Computed values

Task: estimate the PBE0-D3(BJ)//ωB97X-D3(BJ) result for gaseous MoOCl(NH2) (name: amidochlorooxomolybdenum) (remark: not checked against measurements).
Answer: vertical electron detachment energy of the anion 1.46 eV

Q: What does B2GP-PLYP-D3(BJ)//ωB97X-D3(BJ) give for gaseous Rh(Me-amd)(C2H4)2 (name: (N,N'-dimethylacetamidinato)bis(ethylene)rhodium) (remark: not checked against measurements; spin-contaminated)?
A: The vertical electron detachment energy of the anion is 2.46 eV.

Task: estimate the B2GP-PLYP-D3(BJ)//ωB97X-D3(BJ) result for gaseous Sc(SH) (name: (sulfanyl)scandium) (remark: not checked against measurements).
Answer: vertical electron detachment energy of the anion 1.14 eV

Task: estimate the ωB97M-V//ωB97X-D3(BJ) result for gaseous c-C5F10 (name: decafluorocyclopentane) (remark: not checked against measurements).
Answer: vertical electron detachment energy of the anion 1.72 eV

Q: What does ωB97M-V//ωB97X-D3(BJ) give for gaseous Te(iPr) (name: isopropyltellurium) (remark: not checked against measurements)?
A: The vertical electron detachment energy of the anion is 1.74 eV.

Task: estimate the r2SCAN-D4//ωB97X-D3(BJ) result for gaseous MoCpH (name: (cyclopentadienyl)hydridomolybdenum) (remark: not checked against measurements).
Answer: vertical electron detachment energy of the anion 1.22 eV

Task: estimate the CCSD(T)//ωB97X-D3(BJ) result for gaseous RhH2Cl (name: chlorodihydridorhodium) (remark: not checked against measurements).
Answer: vertical electron detachment energy of the anion 3.30 eV

Q: What does B2GP-PLYP-D3(BJ)//ωB97X-D3(BJ) give for gaseous HfCpF3 (name: (cyclopentadienyl)trifluorohafnium) (remark: not checked against measurements; the ion is at best metastable)?
A: The vertical electron detachment energy of the anion is 1.18 eV.

Q: What does ωB97M-V//ωB97X-D3(BJ) give for gaseous Fe(CO)4(NCMe) (name: (acetonitrile)tetracarbonyliron) (remark: not checked against measurements)?
A: The anion VDE (anion is a weakly bound complex of fragments) is 3.05 eV.

Q: What does B2GP-PLYP-D3(BJ)//ωB97X-D3(BJ) give for gaseous ReI (name: rhenium monoiodide) (remark: not checked against measurements; probably a little low, as the bonds to iodine come out too short)?
A: The vertical electron detachment energy of the anion is 1.99 eV.

Task: estimate the CCSD(T)//ωB97X-D3(BJ) result for gaseous BMe(AsH3) (name: (arsine)(methyl)boron) (remark: not checked against measurements; spin-contaminated; the ion is at best metastable).
Answer: vertical electron detachment energy of the anion 0.63 eV

Q: What does ωB97M-V//ωB97X-D3(BJ) give for gaseous Rh(OH) (name: hydroxorhodium) (remark: not checked against measurements; a ground state's spin is unsure; spin-contaminated; not a one-electron transition, so may not be a spectrum's first strong band)?
A: The vertical electron detachment energy of the anion is 0.99 eV.

Q: What does r2SCAN-D4//ωB97X-D3(BJ) give for gaseous Hf(CF3)(OMe)3 (name: trimethoxo(trifluoromethyl)hafnium) (remark: not checked against measurements; the ion is at best metastable)?
A: The vertical electron detachment energy of the anion is 1.47 eV.

Task: estimate the PBE0-D3(BJ)//ωB97X-D3(BJ) result for gaseous FeF(CO)2 (name: dicarbonylfluoroiron) (remark: not checked against measurements).
Answer: vertical electron detachment energy of the anion 2.35 eV

Q: What does ωB97M-V//ωB97X-D3(BJ) give for gaseous ZnEt2(OH2) (name: aquadiethylzinc) (remark: not checked against measurements; the ion is at best metastable)?
A: The anion VDE (anion is a weakly bound complex of fragments) is 0.59 eV.

Task: estimate the ωB97M-V//ωB97X-D3(BJ) result for gaseous Co(SiH3)(CO)2 (name: dicarbonyl(silyl)cobalt) (remark: not checked against measurements).
Answer: vertical electron detachment energy of the anion 2.51 eV

Task: estimate the ωB97M-V//ωB97X-D3(BJ) result for gaseous FeF (name: iron monofluoride) (remark: not checked against measurements).
Answer: vertical electron detachment energy of the anion 1.57 eV

Task: estimate the B2GP-PLYP-D3(BJ)//ωB97X-D3(BJ) result for gaseous IrO2(OH)2 (name: dihydroxodioxoiridium) (remark: not checked against measurements; the double hybrid and the other functionals disagree).
Answer: vertical electron detachment energy of the anion 6.14 eV

Task: estimate the PBE0-D3(BJ)//ωB97X-D3(BJ) result for gaseous BH3(OH2) (name: aquatrihydridoboron) (remark: not checked against measurements; the ion is at best metastable).
Answer: anion VDE (anion is a weakly bound complex of fragments) 0.72 eV

Task: estimate the r2SCAN-D4//ωB97X-D3(BJ) result for gaseous WOI (name: iodooxotungsten) (remark: not checked against measurements; a ground state's spin is unsure; probably a little low, as the bonds to iodine come out too short).
Answer: vertical electron detachment energy of the anion 1.62 eV

Q: What does ωB97M-V//ωB97X-D3(BJ) give for gaseous N2O (name: nitrous oxide) (remark: not checked against measurements; the ion is at best metastable)?
A: The vertical electron detachment energy of the anion is 1.68 eV.

Q: What does PBE0-D3(BJ)//ωB97X-D3(BJ) give for gaseous PtI (name: platinum monoiodide) (remark: not checked against measurements; includes a large, rough spin-orbit shift; an electronic state is unsure; probably a little low, as the bonds to iodine come out too short)?
A: The vertical electron detachment energy of the anion is 2.09 eV.

Task: estimate the B2GP-PLYP-D3(BJ)//ωB97X-D3(BJ) result for gaseous Fe(CO)2(NO) (name: dicarbonyl(nitrosyl)iron) (remark: not checked against measurements; a ground state's spin is unsure; not a one-electron transition, so may not be a spectrum's first strong band).
Answer: vertical electron detachment energy of the anion 2.23 eV

Q: What does PBE0-D3(BJ)//ωB97X-D3(BJ) give for gaseous Zn(OH)(dmap) (name: (1-dimethylamino-2-propoxo)(hydroxo)zinc) (remark: not checked against measurements; the ion is at best metastable)?
A: The vertical electron detachment energy of the anion is 1.05 eV.